ordered Hf₀.₅Zr₀.₅Ga in I4₁md, #109
functional: DFT-PBEsol
volume: 18.4 Å³ per atom